Computed values

We ran DFT-r2SCAN on Mn2Cr3GaS8 (R-3m) (remark: not the ground state) and found that its second-order elastic constant C44 is 32.14 GPa, its largest atomic spin magnetic moment is 4.300 μ_B, its Poisson's ratio (Hill) is 0.319, its polycrystalline longitudinal elastic wave velocity vl is 6.082 km s⁻¹, its vt (polycrystal) is 3.139 km s⁻¹ and its elastic Debye temperature θD is 394.2 K.
We ran DFT-PBEsol on HgAu₂Sc₃ (P4/mmm, No. 123) and found that its calculated band gap is 0.00 eV.